DFT results

Compound & Space group & System & Theory & Remark & Donor energy level below the bottom of the conduction band [eV] & Distance of the deepest charge transition level from the closer band edge [eV] \\
\hline
MgBe$_2$P$_2$ & P-3m1 & lithium in an interstitial position (Li$_{i}$) & a hydrogen-like model (on r2SCAN's band mass) & a hydrogen-like estimate & 0.02 & 0.02 \\